## Mg2ZnO3 in P-3m1, trigonal, point defect V_Mg[0] (site 1 of 3), 48-atom host supercell, chemical potentials taken from the elemental phases
r²SCAN+D3(BJ) results
remark: doubtful: it includes the strain energy of another functional's geometry
energy of formation: 9.2 eV

## ordered In0.6Al0.4As in R3m, rhombohedral, (11-20) surface plane, d_slab = 4.2 Å
HSE03 results
electron affinity χ: 3.4 eV

## NbMoSe4 in Cm, monoclinic, point defect Nb_Mo[0], 36-atom host supercell, chemical potentials taken from the elemental phases
PBE+D3(BJ) results
energy of formation: -0.6 eV

## TiSi in Cmmm, (010) surface, 10.3 Å film
r²SCAN+rVV10 results
remark: doubtful: it includes the strain energy of another functional's geometry
E_surf: 1.5 J/m²

## WC-type NbN in P-6m2, (11-20) surface, 7.4 Å film
DFT-PBE results
work function φ: 4.0 eV
measured: NbN (phase not stated): work function = 3.92 eV

## KCd13 in Fm-3c, Al substituting for Cd (12-fold site), 1 in 26
DFT-PBEsol results
unit-cell parameter a: 13.60 angstrom
average distance from the dopant site to its 12 nearest neighbors: 2.911 angstrom
per-atom volume change ΔV/V0: -1.008 %

## o-hafnium oxide in Pca21, orthorhombic
DFT-PBEsol results
unit-cell parameter a: 5.228 angstrom
lattice parameter b: 5.017 angstrom
cell parameter along the c axis: 5.041 angstrom
mass per unit volume: 10.57 g/cc
nearest-neighbor distance averaged over all atoms: 2.059 angstrom
min. internuclear distance: 2.030 angstrom
measured: HfO2 (phase not stated): density = 10 g/cm³

## Fe2CoNi in P4/mmm
DFT-PBEsol results
total magnetic moment per atom: 1.3 Bohr magnetons per atom

## ordered Sn0.5Si0.5O2 in P21/c, monoclinic
HSE06@PBE results
computed Eg: 4.0 eV

## MgIr2O4 in Fd-3m, cubic, point defect V_O[0], 28-atom host supercell, chemical potentials taken from the elemental phases
DFT-PBEsol results
energy of formation: 2.7 eV

## CuNbO3 in C2/m, monoclinic, (100) surface plane, d_slab = 10.2 Å
DFT-PBE results
nearest-neighbor distance averaged over all atoms: 1.876 angstrom
film thickness (nucleus to nucleus): 9.276 angstrom
min. internuclear distance: 1.800 angstrom

## heazlewoodite (nickel subsulfide)
DFT-PBE results
ΔHf: -0.4 eV atom⁻¹
measured: formation enthalpy = -47.5 kcal/mol (298 K, H2-H2S equilibrium)

## La2ScAlO6 in R-3
MACE-MPA-0+D3(BJ) (machine-learned potential) results
GH: 79.40 GPa
VRH Young's modulus: 207.9 GPa
highest Γ-point phonon frequency of the simulation cell: 701.8 1/cm

## InGa3PSb3 in Cm, monoclinic
DFT-PBEsol results
electronic density of states near the Fermi level (within about 0.4 eV): 0.073 states/eV per atom
enthalpy of mixing ΔH_mix from the Cm end members In4PSb3 and Ga4PSb3: 27.22 meV atom⁻¹

## CsRbS3 in Cmc21, orthorhombic
PBEsol+D3 results
orientationally averaged effective hole mass (harmonic average): 2.197 mₑ

## Zr2GeSiO8 in Cmm2, orthorhombic
DFT-PBE results
computed maximum bandgap in the neighbourhood of the Fermi energy: 2.480 eV
computed highest occupied to lowest unoccupied eigenvalue gap: 2.480 eV